formula & system & method & remark & ¹⁷O C_Q [MHz] & quadrupolar asymmetry \\
\hline
InGaZnO4 quenched into the amorphous state at 3 K ps⁻¹ & O atom (bonded to 2 In and 2 Zn; 3.55 Å from the defect) at interstitial H (charge -1; as H on metal; nearest metals Zn at 1.8 Å, In at 2.0 Å, Zn at 2.1 Å, Ga at 3.1 Å and Ga at 3.4 Å) & DFT (r2SCAN) & such values missed their lab check; a learned potential made the glass; usually not the lowest form at this charge; includes a lasting rearrangement of the glass & -1.54 & 0.19 \\